Relaxed structures from a DFT study of a Ga dangling bond (backed by three N) near the interface of HfO2 on GaN(0001)

They can include metastable forms and reference structures, such as a clean host or a free molecule. Learned potentials proposed many of the starting structures, and made any amorphous part.

A reaction's end (FGa75H5Hf36N75O73), relaxed in HSE06:
265
Lattice="11.4785 0 0 -0.4415 11.47 0 0.3635 -0.1144 23.3649" pbc="T T T"
N 6.717 0.422 0.091
N 8.939 2.599 0.08
N 5.774 3.378 0.082
N 2.564 3.981 0.119
N 4.885 6.39 0.134
N 10.251 7.871 0.108
N 0.993 10.253 0.127
N 0.566 1.591 0.184
N 10.969 4.725 0.155
N 1.838 7.026 0.17
N 7.003 8.638 0.222
N 4.163 9.347 0.23
N 8.004 5.639 0.277
N 9.328 10.925 0.34
N 3.66 0.979 0.363
Ga 4.368 4.569 0.723
Ga 0.55 8.43 0.712
Ga 8.824 9.073 0.732
Ga 8.482 0.844 0.79
Ga 10.722 2.911 0.809
Ga 7.545 3.787 0.778
Ga 1.253 5.259 0.806
Ga 9.831 6.111 0.83
Ga 2.791 10.598 0.773
Ga 5.385 1.626 0.869
Ga 2.24 2.204 0.896
Ga 3.551 7.608 0.912
Ga 5.841 10.082 0.854
Ga 6.63 6.859 0.953
Ga -0.338 11.388 0.99
N 4.437 4.57 2.722
N 0.507 8.389 2.718
N 8.879 9.131 2.734
N 8.463 0.758 2.756
N 5.372 1.537 2.802
N 2.262 2.254 2.832
N 10.671 2.998 2.785
N 7.569 3.811 2.753
N 1.349 5.313 2.77
N 9.771 6.097 2.786
N 3.571 7.618 2.833
N 5.821 9.972 2.805
N 2.724 10.664 2.765
N 6.659 6.852 2.856
N -0.379 11.412 2.888
Ga 6.706 0.272 3.426
Ga 3.602 0.976 3.406
Ga 8.897 2.532 3.405
Ga 5.79 3.331 3.391
Ga 2.689 4.054 3.402
Ga 11.077 4.795 3.411
Ga 8.015 5.582 3.428
Ga 4.881 6.328 3.429
Ga 1.788 7.099 3.404
Ga 10.22 7.889 3.387
Ga 7.127 8.662 3.413
Ga 4.051 9.416 3.407
Ga 0.976 10.135 3.427
Ga 9.305 10.908 3.413
Ga 0.497 1.746 3.459
N 5.796 3.301 5.347
N 6.694 0.233 5.367
N 3.594 0.981 5.358
N 0.49 1.754 5.401
N 8.893 2.519 5.37
N 2.697 4.056 5.362
N 11.083 4.808 5.377
N 8.006 5.582 5.38
N 4.9 6.344 5.374
N 1.803 7.102 5.37
N 10.208 7.875 5.361
N 7.124 8.641 5.372
N 4.037 9.397 5.363
N 0.945 10.148 5.383
N 9.317 10.916 5.37
Ga 8.453 0.732 6.005
Ga 5.363 1.503 5.966
Ga 2.268 2.26 5.979
Ga 10.652 3.033 6.03
Ga 7.566 3.793 5.989
Ga 4.465 4.562 5.987
Ga 1.368 5.321 6.008
Ga 9.773 6.093 6.009
Ga 6.669 6.858 5.995
Ga 3.573 7.62 5.996
Ga 0.485 8.371 6.02
Ga 8.886 9.14 6.022
Ga 5.797 9.916 5.991
Ga 2.713 10.666 5.993
Ga 11.088 11.429 5.989
N 11.528 -0.026 7.943
N 5.372 1.48 7.905
N 2.269 2.257 7.925
N 7.573 3.781 7.94
N 4.476 4.557 7.929
N 5.784 9.906 7.939
N 2.703 10.663 7.94
N 8.453 0.715 7.958
N 10.66 3.035 8.004
N 1.37 5.319 7.976
N 9.765 6.085 7.976
N 6.661 6.855 7.953
N 3.567 7.615 7.959
N 0.473 8.367 7.984
N 8.883 9.141 7.991
Ga 3.607 0.986 8.531
Ga 5.793 3.26 8.526
Ga 2.718 4.035 8.545
Ga 6.68 0.205 8.581
Ga 0.523 1.74 8.59
Ga 8.881 2.493 8.578
Ga 11.087 4.831 8.641
Ga 7.986 5.576 8.569
Ga 4.891 6.339 8.584
Ga 1.811 7.104 8.607
Ga 10.187 7.855 8.643
Ga 7.094 8.644 8.593
Ga 4.029 9.399 8.591
Ga 0.929 10.172 8.559
Ga 9.344 10.931 8.614
N 5.797 3.235 10.448
N 6.691 0.186 10.528
N 3.629 0.986 10.452
N 8.883 2.466 10.547
N 2.754 4.02 10.481
N 7.952 5.562 10.511
N 4.862 6.338 10.548
N 7.071 8.655 10.543
N 4.013 9.404 10.546
N 0.917 10.184 10.492
N 0.553 1.749 10.563
N 1.788 7.1 10.588
N 10.167 7.845 10.635
N 9.367 10.937 10.586
N 11.097 4.84 10.653
Ga 7.53 3.757 11.046
Ga 2.361 2.248 11.118
Ga 10.662 3.011 11.073
Ga 4.517 4.513 11.12
Ga 1.466 5.261 11.148
Ga 6.645 6.868 11.123
Ga 0.468 8.434 11.116
Ga 2.689 10.703 11.088
Ga 8.423 0.664 11.182
Ga 5.379 1.476 11.152
Ga 3.56 7.641 11.188
Ga 8.835 9.155 11.153
Ga 11.576 -0.03 11.257
Ga 9.663 6.056 11.316
Ga 5.747 9.931 11.27
H 8.572 9.389 12.718
O 5.345 1.257 12.949
O 10.589 2.776 12.921
O 7.479 3.595 12.903
O 4.837 4.245 12.938
O 2.098 5.266 12.946
O 2.491 11.01 12.87
O 2.499 2.353 13.004
O 6.438 6.899 12.966
O 0.687 8.634 12.97
O 0.314 0.072 13.127
O 8.307 0.592 13.106
O 9.13 5.956 13.068
O 3.425 7.845 13.071
O 5.652 9.905 13.126
H 9.178 8.725 13.392
Hf 8.814 2.464 13.913
Hf 1.573 7.053 13.883
Hf 0.704 1.936 13.979
Hf 6.543 5.1 14.069
F 9.689 8.287 14.144
Hf 3.906 0.822 14.162
Hf 5.171 8.029 14.185
Hf 3.421 4.371 14.357
Hf 1.219 10.193 14.353
O 4.776 6.032 14.616
O 11.45 5.999 14.647
Hf 6.878 11.087 14.664
Hf 9.456 6.24 14.998
O 6.841 9.011 14.984
O 8.891 4.106 15.054
O 1.864 0.811 15.156
O 1.505 3.419 15.174
O 3.067 10.465 15.179
O 10.459 1.859 15.372
O 3.987 2.533 15.45
O 2.451 5.928 15.407
O 7.74 1.689 15.519
O 1.454 8.288 15.468
O 5.554 0.388 15.551
O 7.462 6.345 15.583
O 6.037 4.099 15.75
O 11.327 10.162 15.829
O 8.553 10.727 15.89
O 4.298 8.385 16.1
Hf 0.715 4.949 16.294
O 9.684 7.889 16.527
Hf 10.721 0.19 16.688
Hf 6.017 2.236 16.692
Hf 7.836 8.845 16.696
O 10.014 5.258 16.801
Hf 9.376 3.165 16.895
Hf 4.182 10.382 16.862
Hf 2.532 2.222 17.033
Hf 2.985 7.131 17.005
O 6.233 10.185 17.135
Hf 0.009 8.594 17.224
O 2.451 4.344 17.328
O 4.648 5.854 17.305
Hf 6.67 5.48 17.399
O 0.777 6.593 17.462
O 0.854 1.227 17.559
O 7.54 3.476 17.574
O 11.396 3.629 17.605
O 3.554 0.527 17.72
O 6.841 7.522 17.924
O 2.113 8.911 17.863
O 9.811 1.467 18.038
O 4.428 2.829 18.105
O 10.632 10.231 18.216
O 6.134 0.94 18.356
O 8.191 9.577 18.687
Hf 3.824 4.731 18.798
Hf 10.406 5.666 18.824
O 8.449 5.876 18.775
O 4.436 9.872 18.866
O 3.067 6.712 19.073
Hf 11.526 2.285 19.189
O 5.873 4.864 19.243
O 10.667 7.659 19.158
Hf 6.385 10.589 19.166
O 2.115 2.811 19.337
Hf 4.354 1.147 19.617
O 10.083 3.769 19.62
Hf 7.843 7.6 19.739
Hf 2.877 8.917 19.729
Hf 9.654 10.488 19.963
O 11.424 0.574 20.31
O 8.373 0.182 20.441
O 2.349 10.697 20.38
O 6.434 8.952 20.478
O 5.732 0.077 20.747
O 5.561 2.511 20.695
O 1.35 5.157 20.84
O 1.409 7.93 20.913
O 9.064 8.707 20.948
O 3.906 4.701 20.954
Hf 6.148 4.41 21.149
O 10.054 5.92 21.053
O 4.03 7.911 21.122
O 6.868 6.469 21.193
O 2.952 1.49 21.309
O 11.657 2.865 21.284
O 7.937 3.433 21.272
Hf 10.881 7.829 21.285
O 11.144 9.878 21.278
Hf 2.126 3.354 21.431
Hf 7.109 1.353 21.507
Hf 2.663 6.445 21.474
Hf 1.448 -0.056 21.614
Hf 9.993 3.958 21.654
Hf 5.774 8.041 22.096
H 3.971 0.969 22.712
H 8.265 5.764 22.653
H 9.807 10.804 22.697

A reaction's end (FGa75H5Hf36N75O73), relaxed in HSE06:
265
Lattice="11.4785 0 0 -0.4415 11.47 0 0.3635 -0.1144 23.3649" pbc="T T T"
N 6.717 0.425 0.092
N 8.942 2.602 0.083
N 5.774 3.382 0.079
N 2.562 3.98 0.118
N 4.882 6.392 0.14
N 10.248 7.873 0.11
N 0.991 10.256 0.124
N 0.566 1.594 0.189
N 10.97 4.725 0.15
N 1.832 7.026 0.154
N 6.996 8.64 0.223
N 4.159 9.349 0.23
N 8.002 5.643 0.281
N 9.326 10.928 0.338
N 3.661 0.983 0.366
Ga 4.365 4.573 0.72
Ga 0.551 8.431 0.707
Ga 8.818 9.078 0.729
Ga 8.482 0.847 0.79
Ga 10.725 2.915 0.815
Ga 7.546 3.792 0.776
Ga 1.254 5.263 0.801
Ga 9.83 6.111 0.827
Ga 2.79 10.602 0.77
Ga 5.386 1.63 0.868
Ga 2.241 2.206 0.899
Ga 3.541 7.61 0.906
Ga 5.837 10.084 0.851
Ga 6.629 6.863 0.955
Ga -0.339 11.39 0.99
N 4.437 4.58 2.72
N 0.506 8.398 2.714
N 8.877 9.14 2.732
N 8.464 0.767 2.757
N 5.373 1.547 2.801
N 2.262 2.264 2.834
N 10.671 3.009 2.788
N 7.569 3.821 2.753
N 1.349 5.323 2.767
N 9.772 6.107 2.784
N 3.568 7.626 2.829
N 5.82 9.982 2.804
N 2.723 10.673 2.764
N 6.659 6.861 2.858
N -0.38 11.421 2.888
Ga 6.706 0.281 3.425
Ga 3.603 0.985 3.404
Ga 8.897 2.542 3.405
Ga 5.79 3.342 3.389
Ga 2.689 4.066 3.4
Ga 11.077 4.807 3.411
Ga 8.016 5.593 3.427
Ga 4.88 6.339 3.427
Ga 1.786 7.109 3.403
Ga 10.218 7.899 3.384
Ga 7.126 8.672 3.412
Ga 4.05 9.425 3.403
Ga 0.975 10.144 3.425
Ga 9.304 10.917 3.412
Ga 0.497 1.755 3.458
N 5.798 3.318 5.345
N 6.695 0.248 5.367
N 3.595 0.997 5.356
N 0.49 1.77 5.399
N 8.894 2.537 5.37
N 2.697 4.073 5.36
N 11.082 4.827 5.378
N 8.008 5.601 5.38
N 4.9 6.36 5.373
N 1.801 7.119 5.369
N 10.207 7.893 5.36
N 7.125 8.656 5.372
N 4.038 9.411 5.361
N 0.945 10.163 5.382
N 9.318 10.933 5.37
Ga 11.531 -0.024 5.988
Ga 8.455 0.75 6.003
Ga 5.364 1.521 5.962
Ga 2.269 2.277 5.975
Ga 10.653 3.051 6.027
Ga 7.567 3.813 5.986
Ga 4.466 4.579 5.984
Ga 1.368 5.338 6.006
Ga 9.773 6.115 6.013
Ga 6.669 6.875 5.996
Ga 3.572 7.635 5.993
Ga 0.483 8.388 6.021
Ga 8.885 9.157 6.022
Ga 5.798 9.93 5.989
Ga 2.714 10.682 5.989
N 11.531 -0.003 7.943
N 5.375 1.504 7.902
N 2.271 2.28 7.919
N 7.576 3.811 7.936
N 4.478 4.579 7.926
N 5.786 9.922 7.938
N 2.705 10.684 7.935
N 8.457 0.741 7.957
N 10.665 3.061 8
N 1.37 5.341 7.974
N 9.766 6.118 7.985
N 6.661 6.877 7.956
N 3.566 7.634 7.956
N 0.469 8.391 7.987
N 8.881 9.167 7.993
Ga 3.608 1.008 8.523
Ga 5.799 3.285 8.521
Ga 2.719 4.057 8.54
Ga 6.682 0.225 8.568
Ga 0.526 1.764 8.587
Ga 8.885 2.524 8.57
Ga 11.086 4.858 8.639
Ga 7.988 5.603 8.577
Ga 4.891 6.361 8.585
Ga 1.809 7.127 8.604
Ga 7.097 8.663 8.6
Ga 4.028 9.418 8.584
Ga 0.932 10.194 8.559
Ga 9.347 10.957 8.613
Ga 10.184 7.891 8.657
N 3.63 1.013 10.443
N 5.808 3.265 10.444
N 6.695 0.203 10.511
N 8.89 2.51 10.533
N 2.756 4.047 10.475
N 7.959 5.596 10.523
N 4.862 6.362 10.549
N 4.011 9.422 10.539
N 0.925 10.21 10.492
N 0.56 1.777 10.559
N 11.093 4.876 10.65
N 1.782 7.125 10.583
N 7.077 8.674 10.557
N 9.371 10.974 10.588
N 10.156 7.909 10.665
Ga 5.385 1.5 11.125
Ga 2.368 2.277 11.12
Ga 10.671 3.042 11.069
Ga 7.537 3.791 11.053
Ga 4.519 4.534 11.116
Ga 1.463 5.287 11.138
Ga 6.644 6.889 11.141
Ga 0.474 8.466 11.13
Ga 2.697 10.73 11.082
Ga 8.426 0.715 11.151
Ga 3.553 7.661 11.183
Ga 8.815 9.218 11.176
Ga 5.745 9.947 11.249
Ga 11.583 -0.003 11.251
Ga 9.671 6.108 11.316
O 5.362 1.282 12.915
O 10.624 2.805 12.916
O 7.518 3.676 12.916
O 4.821 4.246 12.935
O 2.072 5.272 12.942
F 8.404 9.655 12.938
O 2.524 11.025 12.867
O 8.269 0.729 13.05
O 2.518 2.396 13.005
O 6.396 6.897 12.978
O 0.695 8.644 12.985
O 0.35 0.075 13.115
O 9.186 6.146 13.077
O 3.395 7.847 13.066
O 5.623 9.895 13.107
H 9.881 8.17 13.748
Hf 8.849 2.506 13.92
Hf 1.553 7.044 13.902
Hf 0.718 1.919 13.974
Hf 6.487 5.107 14.083
Hf 3.975 0.812 14.161
Hf 5.114 8.005 14.2
Hf 3.369 4.337 14.332
H 9.972 8.521 14.401
Hf 1.272 10.204 14.36
Hf 6.97 10.939 14.452
O 4.728 6.024 14.626
O 11.441 6.002 14.675
O 8.992 4.151 15.042
Hf 9.444 6.222 15.03
O 6.761 8.959 15.02
O 1.918 0.798 15.137
O 1.519 3.402 15.18
O 3.142 10.454 15.163
O 10.503 1.819 15.334
O 4.017 2.509 15.442
O 2.43 5.904 15.418
O 5.702 0.355 15.486
O 1.474 8.287 15.482
O 7.873 1.822 15.608
O 7.445 6.322 15.585
O 6.053 4.087 15.762
O -0.148 10.148 15.798
O 8.535 10.685 15.831
O 4.276 8.372 16.141
Hf 0.699 4.924 16.31
O 9.671 7.915 16.403
Hf 10.704 0.171 16.66
Hf 6.07 2.211 16.678
Hf 7.803 8.839 16.707
Hf 9.335 3.128 16.893
O 9.996 5.26 16.854
Hf 4.26 10.397 16.85
Hf 2.539 2.195 17.016
Hf 2.966 7.111 17.021
Hf 0.006 8.588 17.221
O 6.252 10.129 17.211
O 2.433 4.327 17.346
O 4.638 5.835 17.311
Hf 6.663 5.464 17.419
O 0.858 1.184 17.532
O 0.744 6.571 17.483
O 7.531 3.483 17.621
O 11.385 3.563 17.558
O 3.578 0.511 17.678
O 6.855 7.493 17.936
O 2.04 8.868 17.9
O 9.805 1.433 18.022
O 4.438 2.815 18.1
O 10.62 10.215 18.191
O 6.127 0.907 18.335
O 8.201 9.549 18.703
Hf 3.822 4.705 18.798
Hf 10.397 5.655 18.842
O 8.435 5.846 18.816
O 4.408 9.882 18.866
O 3.067 6.697 19.088
O 10.576 7.666 19.145
Hf 11.537 2.259 19.165
Hf 6.386 10.564 19.204
O 2.128 2.747 19.323
O 5.862 4.864 19.255
Hf 4.357 1.146 19.595
O 10.104 3.749 19.615
Hf 7.865 7.584 19.749
Hf 2.862 8.921 19.731
Hf 9.655 10.471 19.956
O 11.417 0.559 20.293
O 8.372 0.168 20.445
O 2.328 10.696 20.373
O 6.422 8.923 20.474
O 5.57 2.503 20.682
O 5.729 0.075 20.751
O 1.353 5.121 20.796
O 1.379 7.905 20.891
O 3.902 4.682 20.957
O 9.05 8.713 20.985
O 10.062 5.908 21.067
O 4.009 7.913 21.135
Hf 6.154 4.402 21.152
O 6.871 6.456 21.207
O 2.962 1.478 21.318
O 11.668 2.838 21.279
O 7.945 3.422 21.271
Hf 10.861 7.827 21.298
O 11.146 9.872 21.272
Hf 2.133 3.334 21.432
Hf 2.648 6.429 21.442
Hf 7.11 1.349 21.506
Hf 1.438 -0.052 21.611
Hf 10.006 3.936 21.65
Hf 5.763 8.025 22.099
H 3.968 0.973 22.714
H 8.264 5.761 22.656
H 9.8 10.808 22.695

A reaction's end (FGa75H3Hf36N75O73), relaxed in HSE06:
263
Lattice="11.4785 0 0 -0.4415 11.47 0 0.3635 -0.1144 23.3649" pbc="T T T"
N 6.722 0.42 0.091
N 8.952 2.599 0.094
N 5.778 3.378 0.086
N 2.568 3.974 0.121
N 4.89 6.386 0.132
N 1.837 7.022 0.147
N 10.251 7.869 0.105
N 0.995 10.252 0.12
N 0.572 1.588 0.199
N 10.977 4.719 0.159
N 6.998 8.633 0.215
N 4.165 9.344 0.223
N 8.008 5.636 0.281
N 9.332 10.924 0.336
N 3.667 0.978 0.37
Ga 4.372 4.569 0.723
Ga 0.555 8.426 0.704
Ga 8.819 9.074 0.726
Ga 8.486 0.843 0.792
Ga 10.735 2.909 0.828
Ga 7.548 3.787 0.783
Ga 1.261 5.26 0.802
Ga 9.834 6.106 0.83
Ga 5.84 10.076 0.847
Ga 2.797 10.596 0.768
Ga 5.392 1.626 0.872
Ga 2.247 2.2 0.904
Ga 3.551 7.607 0.897
Ga 6.631 6.859 0.951
Ga -0.334 11.384 0.993
N 4.443 4.576 2.724
N 0.513 8.393 2.711
N 8.882 9.136 2.729
N 8.469 0.763 2.759
N 5.379 1.542 2.805
N 2.269 2.259 2.839
N 10.678 3.004 2.797
N 7.575 3.816 2.758
N 1.356 5.319 2.767
N 9.777 6.103 2.785
N 3.575 7.622 2.824
N 5.826 9.977 2.802
N 2.729 10.668 2.763
N 6.664 6.857 2.855
N -0.375 11.415 2.89
Ga 6.712 0.275 3.427
Ga 3.61 0.98 3.407
Ga 8.902 2.538 3.41
Ga 5.796 3.337 3.393
Ga 2.696 4.061 3.404
Ga 11.084 4.803 3.414
Ga 8.02 5.589 3.43
Ga 4.886 6.336 3.429
Ga 1.795 7.106 3.401
Ga 10.224 7.896 3.384
Ga 7.131 8.667 3.412
Ga 4.056 9.419 3.404
Ga 0.982 10.139 3.426
Ga 9.309 10.912 3.413
Ga 0.505 1.748 3.464
N 5.804 3.314 5.35
N 6.702 0.243 5.371
N 3.602 0.992 5.359
N 0.498 1.764 5.404
N 8.899 2.532 5.375
N 2.705 4.069 5.364
N 11.09 4.822 5.379
N 8.013 5.597 5.383
N 4.909 6.357 5.376
N 1.811 7.115 5.367
N 10.215 7.89 5.359
N 7.132 8.651 5.372
N 4.046 9.407 5.363
N 0.954 10.16 5.382
N 9.324 10.929 5.371
Ga 11.537 -0.03 5.992
Ga 8.462 0.744 6.009
Ga 5.372 1.516 5.966
Ga 2.276 2.272 5.979
Ga 10.66 3.046 6.03
Ga 7.573 3.81 5.993
Ga 4.474 4.576 5.989
Ga 1.376 5.335 6.008
Ga 9.779 6.11 6.012
Ga 6.677 6.872 6.003
Ga 3.58 7.631 5.997
Ga 0.493 8.384 6.018
Ga 8.891 9.153 6.022
Ga 5.806 9.924 5.995
Ga 2.722 10.678 5.994
N 11.537 -0.01 7.947
N 5.382 1.501 7.906
N 2.279 2.275 7.924
N 7.583 3.808 7.945
N 4.486 4.577 7.932
N 5.798 9.916 7.945
N 2.714 10.681 7.941
N 8.465 0.734 7.963
N 10.67 3.055 8.003
N 1.378 5.339 7.976
N 9.774 6.112 7.98
N 6.671 6.877 7.966
N 3.575 7.631 7.96
N 0.482 8.388 7.98
N 8.888 9.162 7.988
Ga 3.616 1.006 8.53
Ga 5.805 3.281 8.528
Ga 2.726 4.053 8.542
Ga 6.688 0.222 8.574
Ga 0.533 1.758 8.589
Ga 8.891 2.517 8.575
Ga 11.093 4.853 8.637
Ga 7.999 5.602 8.583
Ga 4.9 6.359 8.592
Ga 1.817 7.125 8.606
Ga 10.196 7.889 8.645
Ga 7.113 8.662 8.617
Ga 4.039 9.414 8.59
Ga 0.94 10.189 8.562
Ga 9.354 10.944 8.622
N 6.697 0.204 10.517
N 3.637 1.015 10.452
N 8.893 2.5 10.542
N 5.813 3.263 10.453
N 2.759 4.044 10.478
N 7.975 5.597 10.533
N 4.024 9.42 10.546
N 0.934 10.205 10.497
N 0.564 1.772 10.561
N 11.099 4.869 10.649
N 4.873 6.361 10.558
N 1.79 7.124 10.588
N 10.179 7.901 10.626
N 7.1 8.675 10.579
N 9.377 10.955 10.595
Ga 5.392 1.498 11.143
Ga 2.368 2.275 11.124
Ga 10.674 3.037 11.068
Ga 7.545 3.792 11.051
Ga 4.521 4.532 11.116
Ga 1.465 5.285 11.133
Ga 0.474 8.461 11.13
Ga 2.706 10.727 11.081
Ga 8.435 0.694 11.15
Ga 6.658 6.89 11.152
Ga 3.559 7.66 11.19
Ga 8.854 9.187 11.222
Ga 11.585 -0.01 11.252
Ga 9.695 6.125 11.305
Ga 5.761 9.947 11.258
O 5.363 1.277 12.938
O 10.612 2.795 12.915
O 7.52 3.696 12.917
O 4.796 4.227 12.94
O 2.054 5.272 12.943
O 2.515 11.025 12.865
O 2.501 2.405 13.012
O 6.392 6.886 12.988
O 0.638 8.631 12.997
F 8.641 9.484 13.005
O 0.349 0.083 13.117
O 8.286 0.673 13.052
O 9.262 6.274 13.071
O 3.383 7.861 13.074
O 5.651 9.907 13.114
Hf 8.828 2.486 13.898
Hf 1.528 7.043 13.901
Hf 0.705 1.924 13.981
Hf 6.433 5.092 14.092
Hf 3.951 0.809 14.169
Hf 5.119 8.018 14.194
Hf 3.335 4.333 14.329
Hf 1.246 10.202 14.343
Hf 6.938 11.009 14.524
O 4.697 6.024 14.62
O 11.438 5.985 14.689
O 9.003 4.118 15.036
Hf 9.429 6.206 15.011
O 6.755 8.99 15.024
O 1.906 0.804 15.139
O 1.493 3.405 15.197
O 3.113 10.446 15.163
O 10.479 1.826 15.347
O 3.995 2.512 15.443
O 2.412 5.906 15.423
O 5.643 0.352 15.514
O 7.802 1.75 15.531
O 1.449 8.285 15.479
O 7.431 6.288 15.563
O 6.031 4.078 15.776
O -0.138 10.172 15.803
O 8.532 10.716 15.862
O 4.27 8.365 16.13
O 9.688 7.944 16.237
Hf 0.691 4.94 16.326
Hf 10.709 0.176 16.672
Hf 6.047 2.201 16.685
Hf 7.829 8.859 16.677
Hf 9.359 3.131 16.881
O 9.972 5.269 16.859
Hf 4.229 10.379 16.854
Hf 2.541 2.199 17.025
Hf 2.972 7.104 17.02
Hf 0 8.585 17.173
O 6.238 10.127 17.198
O 4.649 5.844 17.321
O 2.431 4.333 17.353
Hf 6.676 5.449 17.419
O 0.849 1.212 17.537
O 0.732 6.585 17.498
O 7.542 3.448 17.586
O 11.363 3.608 17.611
O 3.564 0.505 17.69
O 6.919 7.481 17.903
O 2.043 8.87 17.882
O 9.807 1.44 18.026
O 4.431 2.808 18.098
O 10.627 10.198 18.184
O 6.121 0.904 18.343
O 8.205 9.556 18.687
Hf 3.827 4.704 18.801
O 8.41 5.781 18.838
Hf 10.375 5.61 18.858
O 4.405 9.863 18.864
O 3.066 6.695 19.087
O 10.448 7.636 19.125
Hf 11.535 2.259 19.187
O 5.865 4.833 19.247
Hf 6.383 10.551 19.192
O 2.13 2.743 19.331
Hf 4.35 1.132 19.604
O 10.086 3.717 19.655
Hf 7.909 7.574 19.724
Hf 2.85 8.916 19.724
Hf 9.653 10.465 19.953
O 11.41 0.554 20.299
O 8.369 0.157 20.439
O 6.434 8.895 20.442
O 2.328 10.695 20.368
O 5.725 0.056 20.748
O 5.561 2.492 20.691
O 1.355 5.108 20.794
O 1.356 7.884 20.86
O 3.906 4.687 20.957
O 9.043 8.727 21
O 10.062 5.892 21.079
O 4.001 7.919 21.137
Hf 6.163 4.395 21.151
O 6.883 6.447 21.191
O 2.959 1.468 21.325
O 11.678 2.83 21.298
O 7.94 3.402 21.283
Hf 10.844 7.819 21.299
O 11.158 9.86 21.254
Hf 2.142 3.33 21.438
Hf 2.643 6.427 21.433
Hf 7.105 1.334 21.502
Hf 1.439 -0.059 21.614
Hf 10.007 3.919 21.68
Hf 5.776 8.012 22.076
H 3.973 0.97 22.718
H 8.269 5.754 22.655
H 9.802 10.807 22.692
